DFT results

Crystal & Symmetry & Method & Result \\
\hline
chalcopyrite ZnGeAs2 & - & HSE06 + spin-orbit coupling & intrinsic carrier concentration at 600 K 5.3e+14 cm⁻³; intrinsic carrier concentration at 900 K 3.6e+16 cm⁻³ \\
YMgAl & P-62m & DFT-r2SCAN & Fermi velocity v_F (rms) 0.44 ×10⁶ m/s; N(E_F) for both spins 0.16 per eV per atom; electron-phonon coupling strength 0.10; transport electron-phonon coupling constant 0.11; phonon energy ħω where cumulative λ_tr(ω) reaches λ_tr/2 16 meV; median phonon energy weighted by contribution to the resistivity at 77 K 13 meV \\